Q: What does LAK give for Ni3Pt2Mn in P4/mmm?
A: The total magnetic moment per atom is 1.2 μ_B/atom.